Calculated properties

crystal	symmetry	case	functional	remark	result
low-temperature trilithium arsenate	-	temperature: 600 K	r2SCAN	-	lattice thermal conductivity 6.8 W/(m K); isotopically pure lattice thermal conductivity 6.9 W/(m K); lattice thermal conductivity in 100 nm grains 5.3 W/(m K); lattice thermal diffusivity 1.9 mm²/s; isochoric heat capacity 3.60 MJ/(m³ K); heat capacity weighted anharmonic linewidth percent of frequency 3.1
Sr₂Ti₆O₁₁N₂	Cm, #8	-	r2SCAN	signs depend on the cell's orientation	piezoelectric stress coefficient (e11) -0.56 C/m²; piezoelectric stress coefficient (e12) -0.09 C/m²; piezoelectric stress coefficient (e13) -1.11 C/m²; piezoelectric stress coefficient (e15) 0.19 C/m²; piezoelectric stress coefficient (e24) 0.28 C/m²; piezoelectric stress coefficient (e26) -0.44 C/m²
Ba(NH₃)(BH₄)₂	Pnma, #62	conduction electrons	HSE06 + spin-orbit coupling	-	Seebeck coefficient at 300 K (doping 1e+18 per cm³) -666 μV/K; Seebeck coefficient at 300 K (doping 1e+19 per cm³) -468 μV/K; Seebeck coefficient at 300 K (doping 1e+20 per cm³) -274 μV/K; Seebeck coefficient at 300 K (doping 1e+21 per cm³) -97 μV/K
Cu₂HgGeTeSe₃	Cm, #8	conduction electrons	HSE06 + spin-orbit coupling	-	Seebeck coefficient at 300 K (doping 1e+18 per cm³) -161 μV/K; Seebeck coefficient at 300 K (doping 1e+19 per cm³) -94 μV/K; Seebeck coefficient at 300 K (doping 1e+20 per cm³) -36 μV/K